First-principles data

Compound  Space group  System  Functional  Remark  Energy of substitution [eV]
La$_{3}$BiO$_{6}$  R-3, #148  Lu$_\text{La}$ defect, 1 in every 12 substituted  DFT (PBEsol)  -  0.07
WRh$_{3}$  P6$_{3}$/mmc, #194  As$_\text{Rh}$ defect, 1 in every 18 substituted  BLYP  doubtful: it includes the strain energy of another functional's geometry  1.75
fluorite-type CoSi$_{2}$  -  Re$_\text{Si}$ defect, 1 in every 16 substituted  r2SCAN meta-GGA  -  0.67
In$_{7}$AlP$_{4}$As$_{4}$  Cm, #8  Sb$_\text{P}$ defect (site 2 of 4), 1 in every 12 substituted  optB86b-vdW  doubtful: it includes the strain energy of another functional's geometry  0.52
YPd$_{4}$Zn$_{8}$  C2/m, #12  Al$_\text{Zn}$ defect (12-fold site), 1 in every 16 substituted  PET-OMat-S (machine-learned potential)  -  -0.44
Zr$_{3}$AlC$_{2}$ MAX phase  -  Ti$_\text{Al}$ defect, 1 in every 6 substituted  r²SCAN+SOC  doubtful: it includes the strain energy of another functional's geometry  1.64
InGa$_{4}$As$_{2}$Sb$_{3}$  Cm, #8  P$_\text{Sb}$ defect (next to 4 Ga), 1 in every 9 substituted  DFT-LDA  doubtful: it includes the strain energy of another functional's geometry  -0.30
chalcopyrite MgGeAs$_{2}$  -  Se$_\text{Ge}$ defect, 1 in every 8 substituted  SevenNet-l3i5 (machine-learned potential)  -  1.41
HfNbCoSi$_{2}$  C2/m, #12  Zn$_\text{Si}$ defect (next to 3 Co, 4 Hf, 1 Nb and 1 Si), 1 in every 12 substituted  HSE06 hybrid DFT  -  2.18
AuAl7  Fm-3m  In substituting for Al (next to 12 Al), 1 in 56  r²SCAN+rVV10  -  0.96
Co2AlSi2  P-3m1  As substituting for Al, 1 in 6  SOGGA  -  1.04
TiZrCN  P4mm  B substituting for C (next to 5 Ti and 1 Zr), 1 in 8  optPBE-vdW  -  0.84
HfGeO$_{4}$  I4$_{1}$/a, #88  As$_\text{O}$ defect, 1 in every 16 substituted  BEEF-vdW  -  7.47
ZrTiSe4  P2/m  Sb substituting for Ti, 1 in 4  PET-OMAD-S (machine-learned potential)  doubtful: it includes the strain energy of another functional's geometry  3.02
Ca2GaGeAs  P21/m  P substituting for Ge, 1 in 6  MS0  doubtful: it includes the strain energy of another functional's geometry  -0.42
Y$_{6}$ZnGeN$_{8}$  P-42m, #111  Al$_\text{Ge}$ defect, 1 in every 4 substituted  HSE06 hybrid DFT  -  -0.39
NaGeSbO5  C2/c  Al substituting for Ge, 1 in 6  r2SCAN meta-GGA  doubtful  -1.01
La$_{2}$Pt$_{3}$As  Fmmm, #69  Bi$_\text{As}$ defect, 1 in every 6 substituted  DFT (PBEsol)  -  1.50
cubic PdSe$_{2}$  -  vanadium-for-Pd substitution, 1 in every 8 substituted  DFT-LDA  doubtful: it includes the strain energy of another functional's geometry  -1.11
tetragonal YSi$_{2}$  -  Ga$_\text{Si}$ defect, 1 in every 36 substituted  vdW-DF-cx  doubtful: it includes the strain energy of another functional's geometry  -0.18
Ti$_{2}$Pt$_{2}$Se$_{5}$Te$_{3}$  P3m1, #156  I$_\text{Te}$ defect (site 2 of 3), 1 in every 9 substituted  r²SCAN+D3(BJ)  -  0.60
D011 NiAl$_{3}$  -  Pt$_\text{Ni}$ defect, 1 in every 8 substituted  PET-OMat-S (machine-learned potential)  -  -0.96
W  Pm-3n  Pt substituting for W (12-fold site), 1 in 32  r²SCAN+SOC  -  -0.40
L10 TiAl  -  Sn$_\text{Ti}$ defect, 1 in every 16 substituted  PET-MAD-S 1.6 (machine-learned potential)  -  1.00
Ta$_{2}$Ti$_{3}$C$_{5}$  R-3m, #166  N$_\text{C}$ defect (next to 6 Ti), 1 in every 20 substituted  r2SCAN meta-GGA  -  -1.94
chalcopyrite CdSnP$_{2}$  -  Bi$_\text{Cd}$ defect, 1 in every 8 substituted  r2SCAN meta-GGA  -  2.46
MgSc$_{2}$SnO$_{6}$  R3, #146  Zn$_\text{Mg}$ defect, 1 in every 4 substituted  MS1  doubtful: it includes the strain energy of another functional's geometry  3.13
1T-VS$_{2}$  -  W$_\text{V}$ defect, 1 in every 9 substituted  HSE06+D3(BJ)  doubtful: it includes the strain energy of another functional's geometry  2.35
Y$_{4}$AsSe$_{3}$  Pm-3m, #221  La$_\text{Y}$ defect (next to 2 As and 4 Se), 1 in every 16 substituted  MACE-MPA-0 (machine-learned potential)  -  -0.16
Pd2Sn  Pnma  Bi substituting for Sn, 1 in 8  r2SCAN meta-GGA  -  1.15
Na$_{2}$AgSbCl$_{6}$  R3, #146  Mg$_\text{Ag}$ defect, 1 in every 4 substituted  r2SCAN meta-GGA  -  -1.73
thoreaulite (Ta$_{2}$SnO$_{6}$)  -  Cr$_\text{Ta}$ defect, 1 in every 8 substituted  HSE06 hybrid DFT  doubtful: it includes the strain energy of another functional's geometry  5.55